Simulation summary

Q: What does PBEsol give for Ag2Br6CdSn (R3, no. 146)?
A: The formation energy per atom is -0.70 eV per atom.

Task: estimate the PET-MAD-S 1.6 (machine-learned potential) result for Al2La2Se (R-3m, no. 166).
Answer: formation energy per atom -1.24 eV per atom